Computed values

SG4 predicts that Nb₂Ni₃RhAl₆ (#107) (at 5 GPa) has a N(E) within ~0.4 eV of EF of 0.467 states/eV per atom.

SG4 predicts that CuPb₂As₃ (#9) (+3% biaxial strain in the (010) plane, other dimensions held) has a calculated band-gap energy of 0.00 eV.